Calculated properties

Crystal	System	Functional	Remark	Ir 4f7/2 BE (vs. EF, one-point calibration to experiment) [eV]	Ir 4f7/2 BE shift from the substrate signal [eV]
Ir(111)-(2×2)-O (θ = 1/4, fcc sites)	surface Ir atom (bonded to 9 Ir, and to C of the adsorbate; 1.1 Å below the adsorbate-free surface's top heavy atom; one of 2 alike) beside reacted InMe3 (split into CH3In (on Ir) and 2 × CH3 (on Ir)), 0.98 nm⁻² coverage	RPBE ΔSCF on r²SCAN+rVV10 geometries	its lab check passed, but had no case like this; other products may be lower	60.39	-0.42